Simulation summary

Cs2FeBrF6 (I4/mmm, no. 139) by HSE12 → calculated band gap 3.7 eV
CsRbZnH4 (Cmcm) by DFT-r2SCAN (remark: doubtful) → hole mass (harmonic mean over directions) 1.224 m_e
Mg2Cd3SeTe4 (Cm, no. 8) by DFT-r2SCAN → density 4.880 g/cm³, mean distance to the nearest neighbour 2.729 Å, lattice constant a 15.04 Å, lattice constant b 4.561 Å, lattice constant c 11.13 Å, β of the conventional cell 119.7 °
Sn5Ge10Pb (P3m1, no. 156) by SG4 → volume 27 Å³ per atom
PtNO2F6 (Cmmm, no. 65), uniaxial strain ∥ [010]: -0.8% by r2SCAN+D3(BJ) → lattice constant a 6.550 Å, lattice constant b 6.822 Å, lattice constant c 5.560 Å, density 4.746 g/cm³, mean distance to the nearest neighbour 1.672 Å, shortest distance from F to its first shell of neighbours 1.893 Å
CuCl2, sheet, -2.4% uniaxial strain in its plane, at right angles to a shortest lattice vector by DFT-r2SCAN → energy relative to the unstrained cell 1.325 meV/atom, uniaxial stress, positive in tension -0.315 N/m
Sc-Hf-Ta-Co compound Sc4HfTaCo6 (I4/mmm, no. 139) by DFT-PBEsol → net magnetic moment 0.2 μB per atom
L12 PtNi3, +1% (111) biaxial strain by WC → net magnetic moment 0.6 μB per atom [experimental value: unstrained PtNi3 (Cu3Au type (L1_2), ordered, Pm-3m): saturation moment per atom = 0.38 μB (annealed, ordered; extrapolated to 0 K)]